First-principles data

NpSrN3 [Pm-3m, cubic] was studied in r2SCAN, where its volume equals 15 Å^3/atom.

InBN2 [R-3m, rhombohedral] was studied in HSE06, where its volume equals 12 Å^3/atom.

TcZr6As2 [P-62m, hexagonal] was studied in PBEsol, where its volume equals 19 Å^3/atom.

Within r2SCAN, PtCaP [P-6m2, hexagonal] is found to have a volume of 20 Å^3/atom.

NiHfSi [Pnma, orthorhombic] was studied in r2SCAN, where its volume equals 14 Å^3/atom.

AlBN2 [Pmc21] was studied in HSE06, where its volume equals 8 Å^3/atom.

PdPrSb [F-43m, cubic] was studied in r2SCAN, where its volume equals 26 Å^3/atom.

Within r2SCAN, V6RhSi [Pm-3] is found to have a volume of 13 Å^3/atom.

Within HSE06, GaTlS2 [I-4m2, tetragonal] is found to have a volume of 24 Å^3/atom.

Pb2BaRa [Amm2, orthorhombic] was studied in r2SCAN, where its volume equals 44 Å^3/atom.

Within r²SCAN+rVV10, SrLiN [P42/mmc, tetragonal] is found to have a volume of 18 Å^3/atom.

InLaBaTe3 [Imm2, orthorhombic] was studied in HSE06, where its volume equals 39 Å^3/atom.